{"compound": "MoSSe", "space_group": "P6̄m2, hexagonal", "system": "P6̄m2-type order, 30% pairs of dissimilar atoms", "method": "LDA", "remark": "doubtful: it includes the strain energy of another functional's geometry", "energy relative to the P6̄m2 ordering with 35% unlike pairs [meV per atom]": 1.631}
{"compound": "NbSeTe", "space_group": "P63mc", "method": "PET-OMAD-S (machine-learned potential)", "remark": "doubtful: it includes the strain energy of another functional's geometry", "energy relative to the P6̄m2 ordering with 35% unlike pairs [meV per atom]": -2.856}